With r2SCAN+rVV10 on rescaled rev-vdW-DF2 geometries, we obtain for a single Ir_Si substitution 0.3 Å below the Si-terminated (021) surface of C49-TiSi₂ (lattice parameters a < c < b) (remark: the same calculation in rev-vdW-DF2 missed its lab check on pure metals; the real surface would probably be partly covered by its own adatoms) a substitution energy of Ir for Si relative to bulk Ir and bulk Si of 0.14 eV and a segregation energy E_seg with respect to the same type of site at a depth of 5.1 Å (negative if this site is favoured) of 0.00 eV.

Calculations on Sn in place of one Si atom 5.0 Å below the Si/Ti-terminated TiSi(210) surface (axes b < c < a) with RPBE on rescaled rev-vdW-DF2 geometries (remark: the same calculation in rev-vdW-DF2 missed its lab check on pure metals) yield an energy to substitute tin for silicon, with solid α-tin and solid silicon as reservoirs of 2.04 eV.